Computed values

| Formula | Case | Method | Remark | Core-level Ru 3d5/2 binding-energy shift (relative to the substrate's own line) [eV] |
|---|---|---|---|---|
| bare RuAl(110) | surface Ru atom (bonded to 6 Al and 4 Ru, and to C and Ga of the adsorbate; 0.2 Å above the adsorbate-free surface's top heavy atom; one of 2 alike) beside intact adsorbed GaMe3, coverage 1.00 per nm² | RPBE ΔSCF on r²SCAN+rVV10 geometries | its lab check passed, but had no case like this; at best metastable, as a reacted form is lower | 0.11 |